First-principles data

Ru(0001) with 1 ML of H in fcc sites, C atom (in a molecule with no bond to the surface; bonded to 3 H and C; one of 3 alike) of intact adsorbed AlEt3, adsorption density 0.99 nm⁻² by r2SCAN+rVV10 → shortest bond length C-H 1.09 Å, longest bond length C-H 1.10 Å, bond length C-C 1.53 Å, height above the adsorbate-free surface's top heavy atom 3.9 Å